Computed values

At the r2SCAN level, AuPt4ScGe [P4/mmm, no. 123] shows a heat of formation of -0.78 eV/atom.
At the HSE06 level, AlScCs2S4 [C2, no. 5] shows a heat of formation of -1.64 eV/atom.
At the r2SCAN+rVV10 level, Be2NaCsO3 [Amm2, no. 38] shows a heat of formation of -2.25 eV/atom.
At the r2SCAN+rVV10 level, WLa3N5 [I4/mcm, no. 140] shows a heat of formation of -1.50 eV/atom.
According to r2SCAN, WNa4O5 [I4/m, no. 87] (NM calculation) has a heat of formation of -2.08 eV/atom.
According to r2SCAN, RhSi [P2_1/c, no. 14] has a heat of formation of -0.82 eV/atom. When RhSi (P213) is measured, the formation enthalpy is -122.17 kJ/mol.
At the r2SCAN level, VReSi2As2 [P21/m] (no spin) shows a heat of formation of -0.31 eV/atom.
At the r2SCAN+U level, MnCs2Br4F2 [C2/m, no. 12] shows a heat of formation of -1.85 eV/atom.
According to r2SCAN+rVV10, Au2CuCsS2 [Cmcm, no. 63] has a heat of formation of -0.50 eV/atom.
At the r2SCAN level, Pt3Sr [Pm-3m, no. 221] shows a heat of formation of -0.37 eV/atom.
At the r2SCAN level, Bi3Y [P6_3/mmc, no. 194] shows a heat of formation of -0.36 eV/atom.
At the r2SCAN level, Zn3IrNb2 [P6_3/mmc, no. 194] shows a heat of formation of -0.31 eV/atom.